Calculated properties

Al_Ga-F complex near the a-Al2O3/a-InGaZnO4 interface, distance from interface 1 into the amorphous InGaZnO4: 6.3 Å; r2SCAN (remark: one site in one model; includes a wider rearrangement of the stack; not checked against measurements); Eb (positive if bound) vs. interstitial F 6.3 Å into amorphous InGaZnO4, EF at the conduction band minimum of amorphous InGaZnO4 -0.57 eV